{"formula": "CuGeP2", "sg": "I-42d", "xc": "SevenNet-l3i5 (machine-learned potential)", "remark": "without LO-TO splitting", "highest-frequency Γ mode without LO–TO splitting [cm-1]": 343}
{"formula": "SnGeSTe", "sg": "Pm", "case": "under uniaxial strain of +3% in the [010] direction, other dimensions fixed", "xc": "HSE06 hybrid DFT", "calculated smallest direct gap [eV]": 1.075, "hole conductivity effective mass (directional harmonic mean) [m_e]": 0.266}
{"formula": "Pd5Si", "sg": "Amm2", "case": "in the Cu5Si lattice", "xc": "GGA-PBEsol", "DOS within ~0.2 eV of E_F [states/eV per atom]": 0.623}
{"formula": "MoPF6", "sg": "R-3", "xc": "WC", "remark": "doubtful: it includes the strain energy of another functional's geometry", "formation energy per atom [eV per atom]": -2.0}
{"formula": "Li2ThBi2", "sg": "P-3m1", "case": "1 GPa", "xc": "r2SCAN+rVV10", "cell volume per atom [Å3/atom]": 28}
{"formula": "CuMnS2", "sg": "P63/mmc", "xc": "r2SCAN meta-GGA", "DOS within ~0.2 eV of E_F [states/eV per atom]": 0.478, "spin polarization near the Fermi level [%]": 36.47, "largest local magnetic moment (spin contribution) [Bohr magnetons]": 3.406}
{"formula": "Ta2O5", "sg": "C2/m", "xc": "r2SCAN meta-GGA", "remark": "doubtful: it relaxed to a cell whose proportions differ from the given one's by over 8%", "strong-absorption edge at α = 10 × 10⁴ cm⁻¹ [eV]": 4.261, "reflectivity at 589 nm [%]": 11.27, "refractive index n (λ = 589 nm)": 2.011, "optical extinction coefficient at a wavelength of 589 nm": 0.000, "refractive index n (λ = 193 nm)": 2.282, "optical extinction coefficient at a wavelength of 193 nm": 1.112, "experiment": "Ta2O5 (phase not stated): refractive index 2.28 (at 400 nm)"}
{"formula": "Sr3Sc2O5Te", "sg": "P4/mmm", "xc": "HSE06 hybrid DFT", "calculated smallest direct gap [eV]": 3.363, "isotropic shear modulus μ (Hill approximation) [GPa]": 48.79, "isotropic Young's modulus in the Voigt–Reuss–Hill (VRH) scheme [GPa]": 123.6, "C11 [GPa]": 175.1, "C12 [GPa]": 96.39, "C13 [GPa]": 45.37}